- Ca$_6$CoNiTi$_2$O$_{12}$ [R32, No. 155]: DFT (PBEsol) net magnetic moment 0.2 μB/atom
- Ag$_7$CuNi$_4$Sn$_4$ [Pm, No. 6], +2% biaxial strain in the (010) plane, other dimensions held: DFT (PBE) density of states within about 0.4 eV of the Fermi level 0.466 states/eV per atom, energy relative to the unstrained cell 7.199 meV/atom, mean in-plane stress, positive in tension 3.265 GPa
- NbS$_2$ (niobium disulfide), 2D form: PET-OMAD-S (machine-learned potential) mean in-plane Young's modulus of the sheet 71.86 N/m
- Na$_5$LiF$_6$ [C2/m, No. 12], -1.5% uniaxial strain along [100], other dimensions held: DFT (PBE) mean distance to the nearest neighbour 2.244 Å, shortest distance from F to its first shell of neighbours 2.164 Å, longest distance from F to its first shell of neighbours 2.371 Å
- BiNiO$_3$ (bismuth nickelate) [R3c, No. 161], +4.5% biaxial strain in the (11-20) plane: SevenNet-l3i5 (machine-learned potential) volume 13 Å³/atom
- L10 PdFe [P4/mmm, No. 123]: PET-OMat-S (machine-learned potential) volume 13 Å³/atom
- Sn$_3$Ge$_8$Si$_3$ [Cm, No. 8], +2.25% uniaxial strain along [001], other dimensions held: GFN1-xTB (tight binding) energy relative to the unstrained cell 3.995 meV/atom, uniaxial stress, positive in tension 2.143 GPa
- BaPbTi$_2$O$_6$ [Imm2, No. 44], -1.5% biaxial strain in the (001) plane: DFT (PBE) longest distance from Ti to its first shell of neighbours 1.984 Å, strain normal to the (001) plane 0.992 %
- HgSTe$_4$ [Pmmn, No. 59]: TPSS (remark: doubtful) density of states within about 0.4 eV of the Fermi level 0.510 states/eV per atom
- WCrO$_6$ [P4/mmm, No. 123], at 12 GPa: DFT (PBEsol) change in volume -4.709 %
- Co3Pb2 [R-3m]: EAM (force field) (remark: doubtful: it relaxed to a cell whose proportions differ from the given one's by over 8%) elastic constant C11 104.9 GPa, elastic constant C12 96.79 GPa, elastic constant C13 69.67 GPa, elastic constant C33 108.3 GPa, elastic constant C44 16.71 GPa
- TlCrF3 [Pm-3m]: DFT (PBE) density of states within about 0.4 eV of the Fermi level 0.217 states/eV per atom, spin polarisation near the Fermi level 97.54 %, largest spin moment on one atom 3.738 μB